Simulation summary

Task: estimate the r2SCAN meta-GGA result for MgSnTe2 (space group P4/nmm).
Answer: atomic volume 29.6 A^3/atom

Task: estimate the PET-OMat-S (machine-learned potential) result for FeIn3 (space group P42/mnm, #136).
Answer: atomic volume 21.2 A^3/atom

Task: estimate the DFT (PBEsol) result for Hf3TaTi4 (space group P4/mmm, #123).
Answer: atomic volume 18.6 A^3/atom

Q: What does r2SCAN meta-GGA give for Cu3AsSeS3 (space group Aem2, #39)?
A: The atomic volume is 18.9 A^3/atom.

Task: estimate the DFT (PBEsol) result for SrCu3InO4 (space group Ama2, #40).
Answer: atomic volume 13.2 A^3/atom

Q: What does r2SCAN meta-GGA give for Ti5Al6 (space group Cmmm, #65)?
A: The atomic volume is 16.2 A^3/atom.

Q: What does MACE-MPA-0 (machine-learned potential) give for Mg2TaN3 (space group C2/c, #15) (-1.5% strain applied along the [010] axis)?
A: The atomic volume is 12.4 A^3/atom.

Task: estimate the HSE06 hybrid DFT result for K2TiBr4I2 (space group C2/m, #12).
Answer: atomic volume 36.3 A^3/atom

Q: What does PET-MAD-S 1.6 (machine-learned potential) give for LaNiAs2 (space group P4/nmm, #129) ((001) biaxial strain, ε = +1%)?
A: The atomic volume is 20.5 A^3/atom.

Task: estimate the DFT (PBEsol) result for MnFeCo2Ni4 (space group Pmm2, #25) ((001) biaxial strain, ε = -1.5%).
Answer: atomic volume 10.5 A^3/atom

Q: What does r2SCAN meta-GGA give for Ag5Mg3 (space group C2/m)?
A: The atomic volume is 17.8 A^3/atom.

Task: estimate the DFT (PBEsol) result for ordered Ga0.25In0.5Al0.25N (space group I4/mmm, #139).
Answer: atomic volume 10.9 A^3/atom

Task: estimate the DFT (PBEsol) result for BaCu2P2 (space group P4/nmm, #129).
Answer: atomic volume 17.5 A^3/atom

Q: What does PET-OMat-S (machine-learned potential) give for SrMgAg2In2 (space group P-3m1, #164) ((0001) biaxial strain, ε = -0.5%)?
A: The atomic volume is 25.4 A^3/atom.

Q: What does r2SCAN meta-GGA give for LiCuZnHfS4 (space group P222, #16) (+2% strain applied along the [010] axis)?
A: The atomic volume is 20.5 A^3/atom.

Q: What does HISS give for MnInF6 (space group R-3m)?
A: The atomic volume is 12.0 A^3/atom.